Ge1 In2 S2 Te2 (I-4m2) | RPBE (remark: doubtful) | density of states within about 0.2 eV of the Fermi level 0.249 states/eV per atom
Mg1 Mn1 Te2 (Cm) | GGA-PBEsol | largest spin moment on one atom 4.132 μB
Al1 C3 Ti2 W2 (P3m1), under biaxial strain of +1% in the (0001) plane | PET-OMat-S (machine-learned potential) | volume 12 Å³/atom
scandium tantalate (Cmc2_1) | GGA-PBEsol (remark: doubtful) | hole mass (harmonic mean over directions) 1.420 m_e
cadmium fluoride, freestanding sheet | PET-MAD-S 1.6 (machine-learned potential) | lowest optical phonon at the zone centre (negative if imaginary) 239.7 cm⁻¹
O6 Ti1 Zn2 Zr1 (R-3), R-3 ordering, 100% unlike pairs | GGA-PBE (remark: doubtful) | mean electron mass 3.12 m_e
Co4GaGe3 (Pmc21) | LDA | density of states within about 0.4 eV of the Fermi level 0.841 states/eV per atom
Pt3NiGe2Si2 (Pm) | GGA-PBEsol | volume 15 Å³/atom
HfZr2Se6 (P-3m1) | WC (remark: doubtful) | density of states within about 0.2 eV of the Fermi level 0.276 states/eV per atom
Al1 In1 O3 (R-3c) | GGA-PBEsol | lowest optical phonon at the zone centre (negative if imaginary) -140.7 cm⁻¹
Sb2 Se1 Te2, freestanding sheet, +0.5% in-plane biaxial strain | GGA-PBEsol | energy relative to the unstrained cell 0.391 meV/atom | mean in-plane stress, positive in tension 0.422 N/m
Mo3 Se4 Te4 W1 (Pm), under biaxial strain of +1.5% in the (001) plane | rev-vdW-DF2 | longest distance from W to its first shell of neighbours 2.738 Å | strain normal to the (001) plane -0.769 %
NiAs-type titanium monotelluride | LDA | density of states within about 0.2 eV of the Fermi level 0.677 states/eV per atom | mean Fermi velocity 2.450 10⁵ m/s
bcc iron (Im-3m) | GGA-PBE | density of states within about 0.2 eV of the Fermi level 0.968 states/eV per atom | mean Fermi velocity 3.954 10⁵ m/s | spin polarisation near the Fermi level 45.99 % | largest spin moment on one atom 2.191 μB; vs measured: ordered moment = 2.18 μB (for Fe, net of 3d and 4s parts, neutron diffraction)
Ag4 As1 Br1 (R-3m) | PET-MAD-S 1.6 (machine-learned potential) (remark: without LO-TO splitting) | top optical phonon 209 cm-1
lithium fluoride | TPSS | calculated band gap 9.2 eV; vs measured: band gap = 13.6 eV (direct, at zone centre)
InAlN2 (P3m1), +1.6% biaxial strain in the (0001) plane | GGA-PBE | calculated band gap 1.0 eV; vs measured: Al0.5In0.5N (alloy, wurtzite, P63mc): optical gap = 2.56 eV (film, sputtered on sapphire, degenerate n-type 10^20-10^21 cm-3, Burstein-Moss shifted)
Hf1 Mn1 O6 Sr2 (P4/mmm), starting symmetry: Pmmm | AM05 | calculated band gap 0.0 eV
beta′-MgAg | GGA-PBE | density of states within about 0.2 eV of the Fermi level 0.294 states/eV per atom | mean Fermi velocity 12.80 10⁵ m/s | shear modulus (Hill average) 27.72 GPa | Young's modulus (Hill average) 72.69 GPa | elastic constant C11 79.59 GPa | elastic constant C12 56.30 GPa; vs measured: C11 = 85.35 GPa (beta', single crystal, 200 K), C12 = 56.35 GPa (beta', single crystal, 300 K)
HoMn9In2 (P63/mmc) | GGA-PBE | lattice constant a 5.124 Å | lattice constant c 15.58 Å
Sc1 Ti6 V1 (P-6m2) | PET-OMAD-S (machine-learned potential) | volume 17 Å³/atom
Mg3 S2 Se1 (P-3m1), under biaxial strain of +1% in the (11-20) plane | LDA | lattice constant a 3.715 Å | lattice constant c 9.135 Å | density 3.311 g/cm³ | mean distance to the nearest neighbour 2.605 Å | shortest distance from Se to its first shell of neighbours 2.667 Å | longest distance from Se to its first shell of neighbours 2.682 Å
La2Zn3Sb4 (P-43m), at 1 GPa | GGA-PBE | volume 36 Å³/atom
titanium orthosilicate (C2), under biaxial strain of +0.5% in the (100) plane | GGA-PBE | longest distance from Ti to its first shell of neighbours 1.821 Å
Si2 Ta1 Ti1 (P-6m2), -1.2% [001] uniaxial strain | GGA-PBE | calculated band gap 0.0 eV
anti-K2NiF4-type Ca4P2O, fixed Ca4As2O cell | GGA-PBEsol | elastic constant C33 102.7 GPa | elastic constant C44 38.93 GPa | Poisson's ratio (Hill average) 0.192 | longitudinal speed of sound in a polycrystal 6.594 km/s | transverse speed of sound in a polycrystal 4.074 km/s | elastic Debye temperature 475.8 K
Be2BiI (P3m1) | PET-OMat-S+D3(BJ) (machine-learned potential) (remark: without LO-TO splitting) | top optical phonon 502 cm-1
ordered Ge0.125Si0.875C (P3m1) | rVV10 | volume 11 Å³/atom
Ba1 Ca1 O6 Ti2 (I4mm) | MACE-MPA-0+D3(BJ) (machine-learned potential) (remark: doubtful: it relaxed to a cell whose proportions differ from the given one's by over 8%) | lowest optical phonon at the zone centre (negative if imaginary) -85.41 cm⁻¹
Fe3 Mn1 (P4/mmm) | RPBE | volume 12 Å³/atom
Cd1 Se1 Te1 Zn1 (Pmm2), under biaxial strain of -2.4% in the (100) plane | BLYP+D3 (remark: without LO-TO splitting) | top optical phonon 200 cm-1
Hf3 S4 Si4 Zr1 (I4mm), under biaxial strain of -1.6% in the (100) plane | GGA-PBE | volume 16 Å³/atom